Computed values

TASK on r²SCAN geometries run on Sn-doped AlP (F-43m, 3.8×10²⁰ cm⁻³, 1.56% of Al sites substituted), periodic charge-neutral doping, pristine r2SCAN lattice constants, SOC not included (remark: not checked against measurements) finished: shift of the valence band edge on doping (aligned at the host's cores) = -0.019 eV, spectral weight kept by the valence band edge = 99 %, share of the valence band edge on Sn = 0.3 %, shift of the conduction band edge on doping (aligned at the host's cores) = -0.049 eV, spectral weight kept by the conduction band edge = 99 %, share of the conduction band edge on Sn = 3.1 %
r²SCAN run on aluminum-doped cubic-phase ZnS (F-43m) (Al on 1.56% of Zn sites, 4.0×10²⁰ Al atoms per cm³), periodic charge-neutral doping, pristine r2SCAN lattice constants, SOC not included (remark: not checked against measurements) finished: shift of the valence band edge on doping (aligned at the host's cores) = -0.025 eV, spectral weight kept by the valence band edge = 96 %, share of the valence band edge on Al = 0.0 %, shift of the conduction band edge on doping (aligned at the host's cores) = -0.037 eV, spectral weight kept by the conduction band edge = 99 %, share of the conduction band edge on Al = 0.9 %
TASK on r²SCAN geometries run on wurtzite CdS (P63mc) with I on 6.25% of the S sites (1.2×10²¹ cm⁻³), periodic array of neutral dopants, at the undoped r2SCAN+rVV10 lattice, no spin-orbit coupling (remark: not checked against measurements) finished: shift of the valence band edge on doping (aligned at the host's cores) = -0.025 eV, spectral weight kept by the valence band edge = 92 %, share of the valence band edge on I = 1.4 %, shift of the conduction band edge on doping (aligned at the host's cores) = -0.162 eV, spectral weight kept by the conduction band edge = 93 %, share of the conduction band edge on I = 1.0 %
LAK on r²SCAN geometries run on wz-CdS (P6_3mc) with 2.78% Cl substitution on the S sublattice, 5.5×10²⁰ cm⁻³, without spin-orbit coupling, r2SCAN+rVV10 cell size and shape kept as before doping, periodically spaced neutral dopants (remark: not checked against measurements) finished: shift of the valence band edge on doping (aligned at the host's cores) = -0.030 eV, spectral weight kept by the valence band edge = 94 %, share of the valence band edge on Cl = 0.2 %, shift of the conduction band edge on doping (aligned at the host's cores) = -0.064 eV, spectral weight kept by the conduction band edge = 99 %, share of the conduction band edge on Cl = 1.0 %
LAK on r²SCAN geometries run on 4H-SiC (P63mc) with In on 0.781% of the C sites (3.8×10²⁰ cm⁻³), periodic array of neutral dopants, site beside 4 Si (hexagonal), at the undoped r2SCAN lattice, site symmetry 3m, no spin-orbit coupling (remark: not checked against measurements; another form is close in energy, and other methods may prefer it) finished: shift of the valence band edge on doping (aligned at the host's cores) = -0.041 eV, spectral weight kept by the valence band edge = 88 %, share of the valence band edge on In = 0.2 %, spin splitting of the valence band edge (minority minus majority) = 0.004 eV, shift of the conduction band edge on doping (aligned at the host's cores) = -0.011 eV, spectral weight kept by the conduction band edge = 96 %
TASK on r²SCAN geometries run on AlP (F-43m) with Sn on 3.12% of the Al sites (7.6×10²⁰ cm⁻³), periodic array of neutral dopants, at the undoped r2SCAN lattice, no spin-orbit coupling (remark: not checked against measurements) finished: shift of the valence band edge on doping (aligned at the host's cores) = -0.038 eV, spectral weight kept by the valence band edge = 99 %, share of the valence band edge on Sn = 0.8 %, shift of the conduction band edge on doping (aligned at the host's cores) = -0.084 eV, spectral weight kept by the conduction band edge = 99 %, share of the conduction band edge on Sn = 5.1 %
HSE06 on r²SCAN geometries run on R3m InGaZnO4 with 11.1% of the Ga atoms replaced by Lu (1.4×10²¹ cm⁻³), ordered uncharged dopants in a crystal with separate gallium and zinc layers, r2SCAN-optimized lattice of the undoped material, spin-orbit effects ignored (remark: not checked against measurements) finished: shift of the valence band edge on doping (aligned at the host's cores) = 0.010 eV, spectral weight kept by the valence band edge = 98 %, share of the valence band edge on Lu = 0.3 %, shift of the conduction band edge on doping (aligned at the host's cores) = 0.110 eV, spectral weight kept by the conduction band edge = 97 %, share of the conduction band edge on Lu = 1.5 %
r²SCAN run on GaAlAs2 (P-4m2) with C on 6.25% of the As sites (1.4×10²¹ cm⁻³), ordered alloy, periodic array of neutral dopants, at the undoped r2SCAN lattice, no spin-orbit coupling (remark: not checked against measurements) finished: shift of the valence band edge on doping (aligned at the host's cores) = 0.082 eV, spectral weight kept by the valence band edge = 96 %, share of the valence band edge on C = 3.4 %, shift of the conduction band edge on doping (aligned at the host's cores) = 0.019 eV, spectral weight kept by the conduction band edge = 96 %, share of the conduction band edge on C = 2.0 %
TASK on r²SCAN geometries run on N-site-doped GaN (P63mc, [Cl]/([Cl]+[N]) = 2.78%, N_Cl = 1.2×10²¹ cm⁻³), periodic charge-neutral doping, pristine r2SCAN lattice constants, SOC not included (remark: not checked against measurements) finished: shift of the valence band edge on doping (aligned at the host's cores) = -0.089 eV, spectral weight kept by the valence band edge = 94 %, share of the valence band edge on Cl = 0.3 %, shift of the conduction band edge on doping (aligned at the host's cores) = -0.188 eV, spectral weight kept by the conduction band edge = 96 %, share of the conduction band edge on Cl = 0.6 %
HSE06 on r²SCAN+rVV10 geometries run on 2H-phase MoSe2 (P63/mmc) with 2.08% Si-for-Se substitution (dopant concentration 6.7×10²⁰ cm⁻³), bulk layered structure, periodically repeated neutral impurities, r2SCAN+rVV10 lattice of the pure host, spin-orbit coupling not included (remark: not checked against measurements) finished: shift of the valence band edge on doping (aligned at the host's cores) = -0.049 eV, spectral weight kept by the valence band edge = 91 %, share of the valence band edge on Si = 0.7 %, shift of the conduction band edge on doping (aligned at the host's cores) = 0.018 eV, spectral weight kept by the conduction band edge = 95 %, share of the conduction band edge on Si = 0.2 %
LAK on r²SCAN geometries run on InSb (F-43m) with Ge on 1.56% of the In sites (2.3×10²⁰ cm⁻³), periodic array of neutral dopants, at the undoped r2SCAN+rVV10 lattice, no spin-orbit coupling (remark: not checked against measurements; its carriers are neither clearly free nor bound) finished: shift of the valence band edge on doping (aligned at the host's cores) = -0.015 eV, spectral weight kept by the valence band edge = 99 %, share of the valence band edge on Ge = 0.2 %
LAK on r²SCAN geometries run on ZnO (P63mc) with V on 6.25% of the Zn sites (2.6×10²¹ cm⁻³), periodic array of neutral dopants, at the undoped r2SCAN lattice, no spin-orbit coupling (remark: not checked against measurements) finished: shift of the valence band edge on doping (aligned at the host's cores) = -0.030 eV, spectral weight kept by the valence band edge = 73 %, share of the valence band edge on V = 0.2 %, spin splitting of the valence band edge (minority minus majority) = 0.004 eV, shift of the conduction band edge on doping (aligned at the host's cores) = 0.016 eV, spectral weight kept by the conduction band edge = 98 %
r²SCAN on r²SCAN+rVV10 geometries run on 2H-MoSe2 (P63/mmc) with V on 4.17% of the Mo sites (6.7×10²⁰ cm⁻³), bulk layered crystal, periodic array of neutral dopants, at the undoped r2SCAN+rVV10 lattice, no spin-orbit coupling (remark: not checked against measurements) finished: shift of the valence band edge on doping (aligned at the host's cores) = 0.076 eV, spectral weight kept by the valence band edge = 96 %, share of the valence band edge on V = 6.0 %, shift of the conduction band edge on doping (aligned at the host's cores) = 0.038 eV, spectral weight kept by the conduction band edge = 99 %, share of the conduction band edge on V = 1.5 %
TASK on r²SCAN geometries run on BAs (F-43m) with Sn on 1.56% of the B sites (5.7×10²⁰ cm⁻³), periodic array of neutral dopants, at the undoped r2SCAN lattice, no spin-orbit coupling (remark: not checked against measurements) finished: shift of the valence band edge on doping (aligned at the host's cores) = 0.000 eV, spectral weight kept by the valence band edge = 98 %, share of the valence band edge on Sn = 1.4 %, shift of the conduction band edge on doping (aligned at the host's cores) = -0.069 eV, spectral weight kept by the conduction band edge = 98 %, share of the conduction band edge on Sn = 2.9 %
LAK on r²SCAN geometries run on Si3Ge (P-4m2) with a substitutional Bi concentration of 3.8×10²⁰/cm³ (1.04% of Si lattice sites), chemically ordered alloy, neutral supercell dopants, site coordinated by 2 Si + 2 Ge, host r2SCAN lattice constants, mm2 site symmetry, SOC neglected (remark: not checked against measurements; another form is close in energy, and other methods may prefer it) finished: shift of the valence band edge on doping (aligned at the host's cores) = -0.011 eV, spectral weight kept by the valence band edge = 99 %, share of the valence band edge on Bi = 1.5 %, shift of the conduction band edge on doping (aligned at the host's cores) = -0.026 eV, spectral weight kept by the conduction band edge = 99 %, share of the conduction band edge on Bi = 1.0 %
LAK on r²SCAN geometries run on Pmc2₁ MgZnO2 with an W-for-Mg substitution level of 3.12% (6.6×10²⁰ cm⁻³), chemically ordered alloy, supercell of neutral dopants, lattice constants from undoped r2SCAN, m dopant site, SOC not included (remark: not checked against measurements; another form is close in energy, and other methods may prefer it) finished: shift of the valence band edge on doping (aligned at the host's cores) = -0.015 eV, spectral weight kept by the valence band edge = 92 %, share of the valence band edge on W = 0.1 %, spin splitting of the valence band edge (minority minus majority) = 0.006 eV, shift of the conduction band edge on doping (aligned at the host's cores) = 0.078 eV, spectral weight kept by the conduction band edge = 69 %
r²SCAN run on MgZnO2 (Pmc21) with Sb replacing 6.25% of the Mg atoms, i.e. 1.3×10²¹ Sb atoms per cm³, chemically ordered alloy, supercell of neutral dopants, lattice constants from undoped r2SCAN, m dopant site, SOC not included (remark: not checked against measurements; another form is close in energy, and other methods may prefer it) finished: shift of the valence band edge on doping (aligned at the host's cores) = -0.035 eV, spectral weight kept by the valence band edge = 87 %, share of the valence band edge on Sb = 0.1 %, shift of the conduction band edge on doping (aligned at the host's cores) = 0.293 eV, spectral weight kept by the conduction band edge = 79 %, share of the conduction band edge on Sb = 9.4 %
LAK on r²SCAN geometries run on wz-CdSe (P6_3mc) with 1.39% In substitution on the Cd sublattice, 2.4×10²⁰ cm⁻³, without spin-orbit coupling, r2SCAN+rVV10 cell size and shape kept as before doping, periodically spaced neutral dopants (remark: not checked against measurements) finished: shift of the valence band edge on doping (aligned at the host's cores) = -0.021 eV, spectral weight kept by the valence band edge = 99 %, share of the valence band edge on In = 0.0 %, shift of the conduction band edge on doping (aligned at the host's cores) = -0.054 eV, spectral weight kept by the conduction band edge = 98 %, share of the conduction band edge on In = 2.9 %
LAK on r²SCAN geometries run on ZnO in the P63mc structure containing 5.9×10²⁰ thallium impurities per cubic centimeter on 1.39% of the zinc lattice positions, periodic charge-neutral doping, pristine r2SCAN lattice constants, SOC not included (remark: not checked against measurements; its carriers are neither clearly free nor bound) finished: shift of the valence band edge on doping (aligned at the host's cores) = 0.000 eV, spectral weight kept by the valence band edge = 98 %, share of the valence band edge on Tl = 0.1 %, spin splitting of the valence band edge (minority minus majority) = 0.009 eV
r²SCAN on r²SCAN+rVV10 geometries run on γ-polytype InSe (R3m) where Sn occupies 2% of the In sites, dopant density 3.4 × 10²⁰ cm⁻³, bulk layered crystal, periodic array of neutral dopants, site beside 3 Se and 1 In (in its layer's upper half, along z), at the undoped r2SCAN+rVV10 lattice, site symmetry m, no spin-orbit coupling (remark: not checked against measurements; another form is close in energy, and other methods may prefer it; its carriers are neither clearly free nor bound) finished: shift of the valence band edge on doping (aligned at the host's cores) = -0.014 eV, spectral weight kept by the valence band edge = 99 %, share of the valence band edge on Sn = 0.4 %, spin splitting of the valence band edge (minority minus majority) = 0.006 eV
LAK on r²SCAN+rVV10 geometries run on 2H-phase MoS2 (P63/mmc) with 2.08% N-for-S substitution (dopant concentration 7.7×10²⁰ cm⁻³), bulk layered structure, periodically repeated neutral impurities, r2SCAN+rVV10 lattice of the pure host, spin-orbit coupling not included (remark: not checked against measurements) finished: shift of the valence band edge on doping (aligned at the host's cores) = 0.165 eV, spectral weight kept by the valence band edge = 80 %, share of the valence band edge on N = 4.9 %, shift of the conduction band edge on doping (aligned at the host's cores) = 0.058 eV, spectral weight kept by the conduction band edge = 94 %, share of the conduction band edge on N = 0.3 %
TASK on r²SCAN geometries run on MgZnO2 (Pmc21) with Zr on 6.25% of the Zn sites (1.3×10²¹ cm⁻³), ordered alloy, periodic array of neutral dopants, at the undoped r2SCAN lattice, no spin-orbit coupling (remark: not checked against measurements) finished: shift of the valence band edge on doping (aligned at the host's cores) = -0.069 eV, spectral weight kept by the valence band edge = 83 %, share of the valence band edge on Zr = 0.1 %
HSE06 on r²SCAN geometries run on AlP (F-43m) with Se on 6.25% of the P sites (1.5×10²¹ cm⁻³), periodic array of neutral dopants, at the undoped r2SCAN lattice, no spin-orbit coupling (remark: not checked against measurements) finished: shift of the valence band edge on doping (aligned at the host's cores) = -0.114 eV, spectral weight kept by the valence band edge = 98 %, share of the valence band edge on Se = 2.8 %, shift of the conduction band edge on doping (aligned at the host's cores) = -0.118 eV, spectral weight kept by the conduction band edge = 100 %, share of the conduction band edge on Se = 3.2 %